{"compound": "Sc2Lu2N2O3", "space_group": "Cm, monoclinic", "method": "r²SCAN+D3(BJ)-ATM", "remark": "doubtful", "orientationally averaged effective hole mass (harmonic average) [m_e]": 2.790}